When the 193Ir Mössbauer spectrum of Li4PdIrO6 (C2) is calculated with r²SCAN, the Ir isomer shift relative to Ir metal is -0.73 mm/s.
When F$_{5}$GaIn$_{2}$ (C2/c, monoclinic) is calculated with r²SCAN+rVV10, the in-plane electron effective mass is 0.52 m₀, the n-type DOS effective mass is 0.88 m₀, the effective density of states in the conduction band at 300 K is 2.1e+19 cm⁻³, the spacing of the two lowest CBs is 0.40 eV, the effective mass (holes) is 1.5 m₀ and the in-plane hole effective mass is 1.1 m₀.
When Cl$_{9}$Cu$_{3}$Mo (Cc, monoclinic) is calculated with r²SCAN+rVV10, the calculated electronic band gap is 0.00 eV.
When Ca$_{2}$S$_{3}$Sc (P$\bar{3}$m1, trigonal) is calculated with r²SCAN, the reflectivity for light of wavelength 450 nm is 12 %, the reflectivity for light of wavelength 550 nm is 4 %, the reflectivity for light of wavelength 633 nm is 15 % and the reflectivity for light of wavelength 650 nm is 17 %.
We ran r²SCAN on IrNi$_{8}$ (I4/mmm, tetragonal) and found that its mean ε2 over 800–2500 nm (interband only, no Drude term) is 55.
When rock-salt indium monoselenide (Fm$\bar{3}$m, cubic) is calculated with r²SCAN, the avg. Bader vol. (In) is 21.0 Å³ and the avg. Bader vol. (Se) is 29.3 Å³.
We ran r²SCAN+rVV10 on CuSbTe (Pnma) and found that its calculated electronic band gap is 0.00 eV.
We ran r²SCAN on Ag$_{12}$In$_{5}$Sr$_{2}$ (R$\bar{3}$m, rhombohedral) and found that its average Sr Bader charge is 1.44 e, its average Ag Bader charge is -0.29 e and its average In Bader charge is 0.12 e.
We ran r²SCAN on ordered Sr$_{0.25}$Ca$_{0.75}$Ni$_{2}$ (R3m, rhombohedral) and found that its total magnetic moment per atom is 0.12 μB/atom.
We ran r²SCAN on cuspidine-type Ga$_{2}$Gd$_{4}$O$_{9}$ and found that its hole effective mass at 15 degrees from the direction perpendicular to the bc plane is 1.4 m₀, its hole effective mass at 15° from the c axis is 8.8 m₀ and its m*$_{h}$,b is 9.0 m₀.
We ran r²SCAN on MgZn$_{2}$Zr$_{2}$ (Cmmm, orthorhombic) and found that its unsigned quadrupole coupling constant (QCC) of Zr is 38.9 MHz, its highest ν$_{NQR}$(Zr) is 11.6 MHz, its V$_{zz}$ at the Zn nucleus is 4.49 ×10²¹ V/m², its zinc electric field gradient (EFG) asymmetry parameter is 0.34, its unsigned quadrupole coupling constant (QCC) of Zn is 13.3 MHz and its highest ν$_{NQR}$(Zn) is 3.89 MHz.
When Na2Mg(SO3)2·2H2O (P-1) is calculated with r²SCAN+rVV10, the V$_{zz}$ at the Na nucleus is -1.16 ×10²¹ V/m², the sodium electric field gradient (EFG) asymmetry parameter is 0.48, the unsigned quadrupole coupling constant (QCC) of Na is 2.91 MHz, the highest ν$_{NQR}$(Na) is 1.51 MHz, the V$_{zz}$ at the Mg nucleus is 0.29 ×10²¹ V/m² and the magnesium electric field gradient (EFG) asymmetry parameter is 0.82.
We ran r²SCAN on Ru$_{2}$Ta$_{6}$Ti (C2/m, monoclinic) and found that its V$_{zz}$ at the Ti nucleus is 0.86 ×10²¹ V/m², its titanium electric field gradient (EFG) asymmetry parameter is 0.28, its unsigned quadrupole coupling constant (QCC) of Ti is 5.16 MHz, its highest ν$_{NQR}$(Ti) is 1.10 MHz, its V$_{zz}$ at the Ru nucleus is 6.00 ×10²¹ V/m² and its ruthenium electric field gradient (EFG) asymmetry parameter is 0.17.
We ran r²SCAN+rVV10 on AgBr$_{8}$Na$_{2}$Pa (P2/m, monoclinic) and found that its minimum Ag–Br interatomic distance is 2.56 Å, its minimum Pa–Br interatomic distance is 2.70 Å and its minimum Na–Br interatomic distance is 2.81 Å.
We ran r²SCAN on Ba$_{6}$Pt$_{2}$Rh (Pnnm, orthorhombic) and found that its Ba 5p orbital occupancy per atom is 6.0, its occupied Ba 5p band centre relative to E$_{F}$ is -13.93 eV, its Rh 4d orbital occupancy per atom is 9.1, its occupied Rh 4d band centre relative to E$_{F}$ is -1.55 eV, its Pt 5d orbital occupancy per atom is 9.5 and its occupied Pt 5d band centre relative to E$_{F}$ is -2.74 eV.
We ran r²SCAN on ZnB9N (R-3m) and found that its hole effective mass m$_{h}$* in the (001) plane is 0.91 m₀ and its effective hole mass along the crystallographic c axis is 0.29 m₀.
When Au$_{4}$Cu$_{4}$Sn (I4/m, tetragonal) is calculated with r²SCAN, the (ρλ)_max (worst transport axis) is 12.8 ×10⁻¹⁶ Ω m².
We ran r²SCAN on IrZn (P-6m2) and found that its Ir 5d partial density of states at the Fermi level per eV per Ir atom is 0.53 and its Zn 3d partial density of states at the Fermi level per eV per Zn atom is 0.013.
When ordered Co$_{3}$Ge$_{0.5}$Si$_{0.5}$ (P4/mmm, tetragonal) is calculated with r²SCAN, the Si 3p orbital occupancy per atom is 3.3 and the occupied Si 3p band centre relative to E$_{F}$ is -5.07 eV.
We ran r²SCAN+U+rVV10 on CaMn2Cl6 (C2/m) and found that its paramagnetic Curie–Weiss temperature is 14 K.
When Ca$_{2}$InO$_{6}$Ru (P2$_{1}$/c, monoclinic) is calculated with r²SCAN shifted to the HSE06 gap, the principal refractive index at 589 nm (55° from a) is 2.40, the refractive index at 23° from [001] at a wavelength of 589 nm is 2.43 and the refractive index at 589 nm for light polarized at 15° to b is 2.48.
We ran r²SCAN on Mg$_{2}$Sc$_{3}$Zn$_{2}$ (C2/m, monoclinic) and found that its plasma frequency ω$_{p}$ is 3.15 eV, its Fermi-surface rms average of v$_{F}$ is 3.03 ×10⁵ m/s, its ρ$_{0λ}$ product is 16.1 ×10⁻¹⁶ Ω m², its minimum plasma energy ħω_p is 2.70 eV, its ω$_{p}$,max is 3.60 eV and its ρ$_{0λ}$ along the best axis is 12.7 ×10⁻¹⁶ Ω m².
We ran r²SCAN on Ca2Cu7Zn (P-4m2) and found that its ε″ (interband, 3 eV) is 6.4 and its ε″ (interband, 5 eV) is 3.3.
We ran r²SCAN shifted to the HSE06 gap on AcZnTaO5 (C2/c) and found that its refractive index at 16° from [001] at a wavelength of 589 nm is 2.00, its RI at 589 nm (along b) is 2.05 and its principal refractive index at 589 nm (37° from a) is 2.07.